First-principles data

| Compound | Case | Functional | Remark | Energy of reaction for ligand uptake [eV] |
|---|---|---|---|---|
| amorphous AlF3 | reaction Al(hfac)* + F* + Hhfac(g) → Al(hfac)2* + HF(g) at a top Al atom (originally bonded to 5 F), 1.39 nm² cell | ωB97M-V//r2SCAN+rVV10 | not checked against measurements; crowded by its periodic images; one site of one small amorphous model | -0.26 |
| amorphous Al2O3 with 7.2 F/nm² | reaction Al* + PMe3(g) → Al(PMe3)* at a top Al atom (originally bonded to 2 O and 2 F), simulation cell with a 1.11 nm² cross-section parallel to the surface | RPBE//r2SCAN+rVV10 | not checked against measurements; one patch of a glass that a learned potential made; the surface is metastable, as it has a lower form | -0.76 |
| clean monoclinic HfO2(-111) surface | reaction Hf* + CH3COOH(g) → Hf(CH3COO)* + H* (on O) at a top Hf atom (originally bonded to 6 O), simulation cell with a 1.31 nm² cross-section parallel to the surface | rev-vdW-DF2//r2SCAN+rVV10 | not checked against measurements | -2.60 |
| β-ZrF4(100) with one added ZrF4 unit | reaction Zr* + TMEDA(g) → Zr(TMEDA)* (TMEDA = tetramethylethylenediamine) at the added Zr atom (originally bonded to 6 F), 1.54 nm² cell | r2SCAN+rVV10 | not checked against measurements | -2.88 |